amorphous Ga2O3, Ga atom (neighbours O at 1.80, 1.84, 1.87 and 1.88 Å; nearest metal Ga at 3.13 Å; 4.11 Å from the defect) at an O vacancy (charge +1; the missing O was bonded to 3 Ga; nearest metals Ga at 1.6 Å, Ga at 2.8 Å, Ga at 2.9 Å, Ga at 3.2 Å and Ga at 3.3 Å) by DFT (r2SCAN) (remark: not checked against measurements; a learned potential made the glass; this method's Ga and In couplings were 30 to 70% too small in two measured radicals; the isotropic part lacks core polarization; this form is never the stable one in HSE06) => ⁶⁹Ga isotropic HFC constant 143 MHz, smallest-magnitude ⁶⁹Ga A-tensor principal value 139 MHz, principal ⁶⁹Ga hyperfine coupling constant of intermediate magnitude 139 MHz, principal ⁶⁹Ga hyperfine coupling constant of largest magnitude 152 MHz
reduced-density amorphous InGaZnO4 (ρ = 5.24 g cm⁻³), Ga atom (neighbours O at 1.86, 1.86, 1.91 and 1.92 Å; nearest metal Ga at 2.97 Å; 5.27 Å from the defect) at an O vacancy (charge +1; the missing O was bonded to 1 In and 2 Zn; nearest metals Zn at 1.7 Å, In at 2.2 Å, Zn at 2.3 Å, Zn at 3.7 Å and In at 4.0 Å) by HSE06 on r2SCAN geometries (remark: not checked against measurements; a learned potential made the glass; this method's Ga and In couplings were 30 to 70% too small in two measured radicals; the isotropic part lacks core polarization; this form is never the stable one in HSE06) => ⁶⁹Ga isotropic HFC constant 24.9 MHz, smallest-magnitude ⁶⁹Ga A-tensor principal value 23.9 MHz, principal ⁶⁹Ga hyperfine coupling constant of intermediate magnitude 24.4 MHz, principal ⁶⁹Ga hyperfine coupling constant of largest magnitude 26.6 MHz